Computed values

Compound; System; Theory; Remark; Thermodynamic threshold (T = 0 K) [eV]
electron-impact production of S⁺ from gaseous MnS with neutral Mn and 2 free electrons in the final state; -; r2SCAN-D4//ωB97X-D3(BJ); not checked against measurements; 14.14
dissociative ionization of gaseous SiH2(C2H4) by electron impact to give rearranged SiH(C2H4)⁺, neutral H and 2 outgoing electrons; -; CCSD(T)//ωB97X-D3(BJ); not checked against measurements; 10.70
gas-phase dissociative ionization e⁻ + InMeI → InI + CH3⁺ + 2 e⁻; -; ωB97M-V//ωB97X-D3(BJ); not checked against measurements; 10.43
Sn(NH2) + Cl⁻ channel of DEA to gaseous SnCl(NH2); -; B2GP-PLYP-D3(BJ)//ωB97X-D3(BJ); not checked against measurements; 0.57
gas-phase ion-pair formation e⁻ + C6H5I → Ph⁺ + I⁻ + e⁻; parent molecule: iodobenzene; CCSD(T)//ωB97X-D3(BJ); not checked against measurements; 8.14
appearance of I⁺ from gaseous TaO2I under electron impact (co-products: TaO2 + 2 e⁻); -; CCSD(T)//ωB97X-D3(BJ); "not checked against measurements; includes a large, rough spin-orbit shift"; 13.41
the gas-phase ion-pair formation e⁻ + AlH(iPr) → AlH⁻ + iPr⁺ + e⁻; -; r2SCAN-D4//ωB97X-D3(BJ); not checked against measurements; 8.61
the gas-phase dissociative electron attachment e⁻ + IrCp(cod) → Ir(cod) + Cp⁻; cod: 1,5-cyclooctadiene; PBE0-D3(BJ)//ωB97X-D3(BJ); not checked against measurements; 3.19